Calculated properties

[PBEsol on r²SCAN+rVV10 geometries] tetragonal (P4mm) PbTiO3(001) sandwiched between short-circuited Cr(001) electrodes, 17 cation planes with PbO outermost, Cr in the bcc structure strained to the film's in-plane cell, sharp-interface monodomain model (remark: the same calculation in r2SCAN+rVV10 missed its lab check; carriers spilled into the film in r2SCAN+rVV10, so barriers and fields reflect a pinned band edge, not the interface; includes any change in the interface's bonding): change in the electron barrier on polarization switching (pointing away from the electrode minus toward it) = -0.15 eV
[spin-polarized r²SCAN+rVV10 on geometries relaxed without spin] tetragonal (P4mm) PbTiO3(001) sandwiched between short-circuited Pt(001) electrodes, film: 17 cation layers, termination: PbO, biaxial strain: -3%, electrodes: Pt (fcc) strained to the film, model: abrupt single-domain (remark: the same calculation in r2SCAN+rVV10 missed its lab check; includes any change in the interface's bonding): change in the electron barrier on polarization switching (pointing away from the electrode minus toward it) = 0.79 eV
[TASK on r²SCAN+rVV10 geometries] wurtzite Al0.67Sc0.33N(0001) film sandwiched between two Mo(110) electrodes under short-circuit boundary conditions, 10 cation layers thick, ordered alloy with zigzag minority-cation chains, bcc Mo strained to match the film, abrupt interfaces, single domain (remark: the same calculation in r2SCAN+rVV10 missed its lab check; includes any change in the interface's bonding): change in the electron barrier on polarization switching (pointing away from the electrode minus toward it) = -0.44 eV
[LDA on r²SCAN+rVV10 geometries] a shorted capacitor of polar (Pca21) Hf0.5Zr0.5O2 (001) between W(110) electrodes, 8 cation planes thick, ordered alloy, bcc W strained to fit the film, abrupt single-domain model, polarization counted from cubic fluorite, with 1/6 O added for each outermost cation at its top interface, at the bottom electrode (remark: the same calculation in r2SCAN+rVV10 missed its lab check; includes any change in the interface's bonding): change in the electron barrier on polarization switching (pointing away from the electrode minus toward it) = -0.24 eV
[r²SCAN+rVV10] W/o-HfO2/W stack in short circuit ((001)-oriented Pca2_1 film, (110)-oriented metal), t = 6 cation planes, W (bcc) strained to film, abrupt, single-domain, P relative to Fm-3m fluorite (remark: this method missed its lab check; the film is so thin that its interfaces distort its middle; includes any change in the interface's bonding): change in the electron barrier on polarization switching (pointing away from the electrode minus toward it) = -0.26 eV, change in the electron barrier on polarization switching (pointing away from the electrode minus toward it, scaled to a thick film) = -0.24 eV, effective screening length = -0.019 Å
[LDA on r²SCAN+rVV10 geometries] short-circuited LaNiO3(001)/Hf0.5Zr0.5O2(001)/LaNiO3(001) capacitor with a polar Pca2_1 film and LaO-terminated electrodes, 8 cation planes thick, ordered alloy, cubic perovskite LaNiO3 strained to fit the film, abrupt single-domain model, polarization counted from cubic fluorite (remark: the same calculation in r2SCAN+rVV10 missed its lab check; the electrode is strained by up to 6.2%; an electrode reconstructed; includes any change in the interface's bonding): change in the electron barrier on polarization switching (pointing away from the electrode minus toward it) = 0.33 eV
[PBEsol on r²SCAN+rVV10 geometries] Ru/o-Hf0.5Zr0.5O2/Ru stack in short circuit ((111)-oriented Pca2_1 film, (0001)-oriented metal), 6 cation planes thick, ordered alloy, hcp Ru strained to fit the film, abrupt single-domain model, polarization counted from cubic fluorite, with 1/4 O removed for each outermost cation at its top interface, at the bottom electrode (remark: the same calculation in r2SCAN+rVV10 missed its lab check; includes any change in the interface's bonding): change in the electron barrier on polarization switching (pointing away from the electrode minus toward it) = -0.22 eV
[RPBE on r²SCAN+rVV10 geometries] wurtzite Al0.67Sc0.33N(0001) film sandwiched between two Cu(111) electrodes under short-circuit boundary conditions, tFE = 8 cation layers, ordered alloy (minority-cation zigzag chains), Cu (fcc) strained to the FE, abrupt interfaces, single domain (remark: the same calculation in r2SCAN+rVV10 missed its lab check; includes any change in the interface's bonding): change in the electron barrier on polarization switching (pointing away from the electrode minus toward it) = 0.26 eV
[LDA on r²SCAN+rVV10 geometries] wurtzite-phase AlN(0001) capacitor with SrO-terminated SrMoO3(001) top and bottom electrodes shorted together, 8 cation planes thick, cubic perovskite SrMoO3 strained to fit the film, single domain (remark: the same calculation in r2SCAN+rVV10 missed its lab check; an electrode reconstructed; an interface reacted; sensitive to spin; includes any change in the interface's bonding): change in the electron barrier on polarization switching (pointing away from the electrode minus toward it) = 3.28 eV
[RPBE on r²SCAN+rVV10 geometries] slab of Pca2_1 ZrO2(111) in contact on both sides with the (111) surface of short-circuited aluminum electrodes, single-domain film of 6 cation layers, sharp interfaces, fcc Al electrodes strained to the film lattice, P relative to cubic fluorite (remark: the same calculation in r2SCAN+rVV10 missed its lab check; includes any change in the interface's bonding): change in the electron barrier on polarization switching (pointing away from the electrode minus toward it) = -0.11 eV
[RPBE on r²SCAN+rVV10 geometries] short-circuited WN/wz-Al0.67Sc0.33N/WN heterostructure (N-terminated electrodes, all layers (0001)-oriented), 8-cation-layer monodomain film, minority cations ordered in zigzag chains, sharp interfaces, NiAs-structure WN electrodes strained to the film lattice (remark: the same calculation in r2SCAN+rVV10 missed its lab check; an electrode reconstructed; a band edge is near the Fermi level in r2SCAN+rVV10, so carriers may spill into the film; includes any change in the interface's bonding): change in the electron barrier on polarization switching (pointing away from the electrode minus toward it) = -0.35 eV
[PBEsol on r²SCAN+rVV10 geometries] shorted parallel-plate capacitor made of (0001)-oriented WZ AlN and (111)-oriented, carbon-terminated TaC electrodes, 8 cation layers thick, rock-salt TaC strained to match the film, abrupt interfaces, single domain (remark: the same calculation in r2SCAN+rVV10 missed its lab check; includes any change in the interface's bonding): change in the electron barrier on polarization switching (pointing away from the electrode minus toward it) = -1.57 eV
[PBEsol on r²SCAN+rVV10 geometries] a shorted capacitor of wurtzite AlN (0001) between Rh(110) electrodes, 8 cation planes thick, fcc Rh strained to fit the film, abrupt single-domain model (remark: the same calculation in r2SCAN+rVV10 missed its lab check; includes any change in the interface's bonding): change in the electron barrier on polarization switching (pointing away from the electrode minus toward it) = 0.94 eV
[RPBE on r²SCAN+rVV10 geometries] P4mm PbTiO3(001) slab between two SrO-terminated SrRuO3(001) electrodes held at the same potential, 17 cation planes thick, ending in TiO2, cubic perovskite SrRuO3 strained to fit the film, abrupt single-domain model, with Sn in place of all the outermost cations at its top interface, at the bottom electrode (remark: the same calculation in r2SCAN+rVV10 missed its lab check; sensitive to spin; a band edge is near the Fermi level in r2SCAN+rVV10, so carriers may spill into the film; carriers spilled into the film in r2SCAN+rVV10, so barriers and fields reflect a pinned band edge, not the interface; includes any change in the interface's bonding): change in the electron barrier on polarization switching (pointing away from the electrode minus toward it) = 1.29 eV
[r²SCAN+rVV10] MFM capacitor at V = 0 (film: Pca21 Hf0.5Zr0.5O2 (001), both electrodes: TiN (111) with Ti termination), 8 cation planes thick, ordered alloy, rock-salt TiN strained to fit the film, abrupt single-domain model, polarization counted from cubic fluorite, with 1 O added for each outermost cation at its top interface, at the top electrode (remark: this method missed its lab check; a band edge is near the Fermi level in r2SCAN+rVV10, so carriers may spill into the film; includes any change in the interface's bonding): change in the electron barrier on polarization switching (pointing away from the electrode minus toward it) = 1.19 eV, change in the electron barrier on polarization switching (pointing away from the electrode minus toward it, scaled to a thick film) = 1.47 eV, effective screening length = 0.119 Å
[PBEsol with a finer k-mesh on r²SCAN+rVV10 geometries] MFM capacitor at V = 0 (film: Pca21 HfO2 (001), both electrodes: TiN (111) with Ti termination), single-domain slab with 8 cation planes, rock-salt-structured TiN strained to match it, abrupt contacts, P = 0 for cubic fluorite (remark: the same calculation in r2SCAN+rVV10 missed its lab check; includes any change in the interface's bonding): change in the electron barrier on polarization switching (pointing away from the electrode minus toward it) = -0.01 eV
[spin-polarized r²SCAN+rVV10 on geometries relaxed without spin] a shorted capacitor of tetragonal (P4mm) PbZr0.5Ti0.5O3 (001) between SrO-ended SrIrO3(001) electrodes, 17 cation planes thick, ending in (Zr,Ti)O2, ordered alloy, cubic perovskite SrIrO3 strained to fit the film, abrupt single-domain model (remark: the same calculation in r2SCAN+rVV10 missed its lab check; sensitive to spin; a band edge is near the Fermi level in r2SCAN+rVV10, so carriers may spill into the film; includes any change in the interface's bonding): change in the electron barrier on polarization switching (pointing away from the electrode minus toward it) = 2.09 eV
[RPBE on r²SCAN+rVV10 geometries] a shorted capacitor of wurtzite Al0.67Sc0.33N (0001) between B-ended ZrB2(0001) electrodes, 8 cation planes thick, ordered alloy with zigzag chains of the rarer cation, AlB2-type ZrB2 strained to fit the film, abrupt single-domain model (remark: the same calculation in r2SCAN+rVV10 missed its lab check; includes any change in the interface's bonding): change in the electron barrier on polarization switching (pointing away from the electrode minus toward it) = -1.04 eV
[r²SCAN+rVV10] slab of Pca2_1 Hf0.5Zr0.5O2(001) in contact on both sides with the (001) surface of short-circuited iridium electrodes, thickness = 8 cation planes, ordered alloy configuration, misfit strain applied to the fcc Ir electrodes, abrupt interfaces and a single domain assumed, polarization w.r.t. nonpolar cubic fluorite (remark: this method missed its lab check; the electrode is strained by up to 7.4%; an electrode reconstructed; includes any change in the interface's bonding): change in the electron barrier on polarization switching (pointing away from the electrode minus toward it) = -0.48 eV, change in the electron barrier on polarization switching (pointing away from the electrode minus toward it, scaled to a thick film) = -0.42 eV, effective screening length = -0.034 Å
[spin-polarized r²SCAN+rVV10 on geometries relaxed without spin] a shorted capacitor of wurtzite Al0.67Sc0.33N (0001) between SrO-ended SrMoO3(001) electrodes, 8 cation planes thick, ordered alloy with zigzag chains of the rarer cation, cubic perovskite SrMoO3 strained to fit the film, abrupt single-domain model (remark: the same calculation in r2SCAN+rVV10 missed its lab check; an electrode reconstructed; sensitive to spin; carriers spilled into the film in r2SCAN+rVV10, so barriers and fields reflect a pinned band edge, not the interface; includes any change in the interface's bonding): change in the electron barrier on polarization switching (pointing away from the electrode minus toward it) = 2.87 eV
[PBEsol with a finer k-mesh on r²SCAN+rVV10 geometries] a shorted capacitor of tetragonal (P4mm) BaTiO3 (001) between TiN(001) electrodes, 17 cation planes thick, ending in BaO, rock-salt TiN strained to fit the film, abrupt single-domain model (remark: the same calculation in r2SCAN+rVV10 missed its lab check; the electrode is strained by up to 6.1%; carriers spilled into the film in r2SCAN+rVV10, so barriers and fields reflect a pinned band edge, not the interface; includes any change in the interface's bonding): change in the electron barrier on polarization switching (pointing away from the electrode minus toward it) = -0.55 eV
[PBEsol on r²SCAN+rVV10 geometries] a shorted capacitor of wurtzite Al0.75Y0.25N (0001) between N-ended TaN(111) electrodes, 8 cation planes thick, ordered alloy with zigzag chains of the rarer cation, rock-salt TaN strained to fit the film, abrupt single-domain model (remark: the same calculation in r2SCAN+rVV10 missed its lab check; the electrode is strained by up to 7.8%; an electrode reconstructed; includes any change in the interface's bonding): change in the electron barrier on polarization switching (pointing away from the electrode minus toward it) = -0.26 eV
[LDA on r²SCAN+rVV10 geometries] shorted parallel-plate capacitor made of (0001)-oriented WZ Al0.67Sc0.33N and (111)-oriented, titanium-terminated TiN electrodes, 8 cation planes thick, ordered alloy with zigzag chains of the rarer cation, rock-salt TiN strained to fit the film, single domain, with 1/3 N added for each outermost cation at its top interface, at the top electrode (remark: the same calculation in r2SCAN+rVV10 missed its lab check; the electrode is strained by up to 5.6%; an interface reacted; carriers spilled into the film in r2SCAN+rVV10, so barriers and fields reflect a pinned band edge, not the interface; includes any change in the interface's bonding): change in the electron barrier on polarization switching (pointing away from the electrode minus toward it) = -1.73 eV
[TASK on r²SCAN+rVV10 geometries] a shorted capacitor of polar (Pca21) ZrO2 (111) between Ru(0001) electrodes, 6 cation planes thick, hcp Ru strained to fit the film, abrupt single-domain model, polarization counted from cubic fluorite (remark: the same calculation in r2SCAN+rVV10 missed its lab check; includes any change in the interface's bonding): change in the electron barrier on polarization switching (pointing away from the electrode minus toward it) = -0.24 eV